We ran r2SCAN+rVV10 on K$_4$ThSe$_4$ (C2/m) and found that its splitting of the top two valence bands is 0.05 eV. When Cu$_5$Ag (Pmmm) is calculated with r2SCAN meta-GGA, the ρλ figure of merit along the worst transport axis is 8.07 ×10⁻¹⁶ Ω m². When Zr$_2$Ni$_4$Al$_3$ (Cmce) is calculated with r2SCAN meta-GGA, the CIELAB lightness L* is 79, the a* (CIELAB colour) is 1, the CIELAB b* is 5 and the CIELAB chroma C* is 5. When RuSb (Pnma) is calculated with r2SCAN meta-GGA, the bulk modulus B is 158 GPa. When C$_7$H$_8$O (P2$_1$) is calculated with r2SCAN+rVV10, the average net Bader charge per C atom is 0.03 e, the average net Bader charge per H atom is 0.12 e and the average net Bader charge per O atom is -1.20 e. When NaBiCd$_2$F$_8$ (I4/mmm) is calculated with r2SCAN with spin–orbit coupling, the valence-band spin splitting is 0.00 meV, the valence-band spin-splitting coefficient α is 0.00 eV Å, the spin-orbit-induced spin splitting in the conduction band is 0.00 meV and the spin-splitting parameter α of the conduction band is 0.00 eV Å. We ran HSE06 hybrid DFT on Hf$_3$Pt$_4$Bi$_2$Sb$_2$ (I-42m) and found that its calculated energy gap is 0.7 eV. When La$_2$Ir$_4$ZnP$_3$ (P-4m2) is calculated with r2SCAN meta-GGA, the lanthanum electric field gradient (V$_{zz}$) is 3.40 ×10²¹ V/m², the La quadrupolar asymmetry parameter η$_Q$ is 0.07, the unsigned quadrupole coupling constant (QCC) of La is 16.9 MHz, the highest NQR transition frequency for La is 3.63 MHz, the zinc electric field gradient (V$_{zz}$) is -0.18 ×10²¹ V/m² and the Zn quadrupolar asymmetry parameter η$_Q$ is 0.00.